First-principles data

amorphous indium-zinc oxide (1:2 In:Zn), O atom (neighbours Zn at 1.97 Å (which has 4 O), Zn at 1.98 Å (4 O), Zn at 2.02 Å (4 O), In at 2.16 Å (6 O)), defect-free, melt-quenched sample 3, broadened by 1 eV, energy scale aligned to the experimental peak of ZnO by r2SCAN with a full core hole (remark: such values missed their lab check; a learned potential made the glass) → X-ray absorption onset E$_{onset}$ at the O K edge (0.25 Mb criterion) 532.01 eV, absorption-weighted mean photon energy ⟨E⟩ at the O K edge from 528 to 548 eV 538.54 eV, 1st peak energy in O K-XANES (of 3 peaks) 534.5 eV, O K-edge photoabsorption peak location (no. 2 of 3) 537.2 eV, hν at O K-edge XAS peak 3 of 3 544.5 eV
alpha-Al2O3 (R-3c), Ir on Al's site, charge -3, spin 1/2, about C1 symmetry, nucleus: Al with 3 O at 1.79 to 1.81 Å, 2.34 Å from the atom with the most spin by DFT-HSE06 (remark: this charge is never the stable one) → spin density integrated over the atom's Voronoi cell -0.006 electrons, site-projected net spin of s character (PAW sphere) -0.001 electrons, p-orbital spin population in the atom's PAW sphere -0.002 electrons, integrated d spin density inside the atomic PAW sphere -0.001 electrons
excess bromine atom in a-Ru$_{50}$Ta$_{50}$, in one cell, at the highest saddle of the easiest endless path, with nearby atoms Ru 2.36, Ru 2.42, Ta 2.54, Ta 2.54, Ta 2.61, Ta 2.64 Å away by DFT-r2SCAN (remark: a learned potential made the glass; no mode is imaginary here, as the unstable one also moves the host) → Br vibrational frequency (frozen host, lowest of three modes) 152 cm^-1, second-highest of the three vibrational frequencies of Br in the frozen host 228 cm^-1, vibrational frequency ν$_{max}$ of Br (highest of 3 modes, fixed host) 267 cm^-1
hafnon (hafnium silicate), B atom occupying a Si lattice site neighboring a H interstitial (B$_\text{Si}$–H$_\text{i}$), charge -1, spin 1/2, about C1 symmetry, nucleus: O with 1 Si at 1.65 Å and 2 Hf at 2.10 to 2.12 Å, 2.61 Å from the atom with the most spin by r2SCAN on HSE06 geometries (remark: this charge is never the stable one; in a test radical the isotropic part was over 25% off the all-electron value) → ¹⁷O isotropic hyperfine coupling constant -66.9 MHz, electron–nuclear dipolar coupling constant T for ¹⁷O (A∥ = A$_{iso}$ + 2T) -8.17 MHz